DFT results

When Ba3UFeSe6 in R-3c, #167 is calculated with HSE06 (remark: not the ground state), the maximum site-projected spin moment is 3.506 μ_B.

When the (10-10) surface of PtCu2 in P-3m1 (4.6 Å film) is calculated with TM, the density of electronic states g(E) within roughly 0.2 eV on either side of the Fermi level is 0.637 states/eV per atom.

We ran r2SCAN on neutral nickel on the cobalt site (NiCo) in Co8NiB2Si4 in I-42m, #121 (30-atom simulation cell, with respect to the elemental phases) and found that its defect formation enthalpy ΔHf is -0.24 eV.

We ran mBJ on K2TeCl4I2 in I4/mmm and found that its calculated E_gap is 2.12 eV.